Simulation summary

Task: estimate the DFT-LDA result for TiZnGa₂ [P4/mmm] (uniaxial strain ε = +0.5% along [001]).
Answer: computed band gap Eg 0.00 eV

Q: What does PBE+D3 give for a sheet of BiSbTe3?
A: The computed Eg (direct) is 1.050 eV.